Computed values

At the DFT-LDA level, neutral B_{i} in Cu4Pt3 (R3) (28-atom cell) shows a density of states within about 0.4 eV of the Fermi level of 0.531 states/eV per atom.
According to DFT (PBEsol), a neutral N vacancy (next to 4 Hf and 2 Sc) in ScHf3N4 (Pm-3m) (32-atom cell) has a density of states within about 0.4 eV of the Fermi level of 0.302 states/eV per atom.
At the HSE06 hybrid DFT level, Ti_{Zr} (12-fold site) in Ni4Si4Zr3 (Immm) (1 in 9) shows a density of states within about 0.4 eV of the Fermi level of 0.267 states/eV per atom.
According to rVV10, a neutral Te vacancy (next to 3 Mo) in SnMoTe4 (P-6m2) (24-atom cell) has a density of states within about 0.4 eV of the Fermi level of 0.616 states/eV per atom.
At the r2SCAN+rVV10 level, Ni_{Co} in Al5Co2Ti (I4/mmm) (1 in 8) shows a density of states within about 0.4 eV of the Fermi level of 0.427 states/eV per atom.
According to r2SCAN meta-GGA, ZrNiCuAl (P-6m2) has a density of states within about 0.4 eV of the Fermi level of 0.527 states/eV per atom.
At the DFT (PBEsol) level, Fe8Nb3Ta (R3m) shows a density of states within about 0.4 eV of the Fermi level of 1.327 states/eV per atom, a spin polarisation near the Fermi level of -5.06 % and a largest spin moment on one atom of 1.049 μB.
According to DFT (PBEsol), Sn_{Ge} in CdGe2Y2 (P4/mbm) (1 in 12) has a density of states within about 0.4 eV of the Fermi level of 0.327 states/eV per atom.